Computed values

r²SCAN predicts that RbAgC₂ [P4/mmm, tetragonal] has a C–C nearest-neighbor distance of 1.24 Å, a nearest-neighbour Ag–C distance of 2.03 Å and a nearest-neighbour Rb–C distance of 3.24 Å.

r²SCAN predicts that perovskite-type TmRh₃B has a nearest-neighbour Rh–B distance of 2.07 Å and a nearest-neighbour Tm–Rh distance of 2.93 Å.

r²SCAN gives Ti₅Ga₂As [Amm2, orthorhombic] a nearest-neighbour Ti–Ga distance of 2.55 Å, a nearest-neighbour Ti–As distance of 2.57 Å and a Ti–Ti nearest-neighbor distance of 2.60 Å.

r²SCAN+rVV10 predicts that C₁₁H₁₃ClN₂O₂ [P2₁, monoclinic] has a nearest-neighbour H–Cl distance of 2.02 Å.

r²SCAN predicts that Ba₂AgGe [P2₁/m, monoclinic] has a nearest-neighbour Ag–Ge distance of 2.80 Å and a nearest-neighbour Ba–Ag distance of 3.29 Å.

r²SCAN predicts that La9In3C2 [P-3m1] has a nearest-neighbour La–C distance of 2.46 Å and a nearest-neighbour La–In distance of 3.67 Å.

r²SCAN+U gives NiInO3 [R3c] a nearest-neighbour Ni–O distance of 1.96 Å and a nearest-neighbour In–O distance of 2.11 Å.

r²SCAN gives Zr₆Rh₅Ir [Immm, orthorhombic] a nearest-neighbour Zr–Rh distance of 2.73 Å and a nearest-neighbour Zr–Ir distance of 2.81 Å.

r²SCAN gives Tb2Pd2Pb [P4/mbm] a Pd–Pd nearest-neighbor distance of 2.76 Å, a nearest-neighbour Tb–Pd distance of 2.89 Å and a nearest-neighbour Pd–Pb distance of 3.09 Å.

r²SCAN+U predicts that V₃O₅F [P1̄, triclinic] has a nearest-neighbour V–O distance of 1.72 Å and a nearest-neighbour V–F distance of 2.00 Å.

r²SCAN gives Ni₈Rh [I4/mmm, tetragonal] a Ni–Ni nearest-neighbor distance of 2.45 Å and a nearest-neighbour Ni–Rh distance of 2.51 Å.

r²SCAN+rVV10 gives Bi2Te3 [C2/m] a nearest-neighbour Bi–Te distance of 2.92 Å.